Simulation summary

Q: What does r2SCAN give for tetragonal LaMnRuGe₂ (No. 129)?
A: The mass per unit volume is 7.54 g/cm^3, the E_hull (compound itself excluded from the hull) is -13 meV/atom, the atomisation energy per atom is 4.95 eV atom⁻¹ and the DOS(E_F) is 0.32 per eV per atom.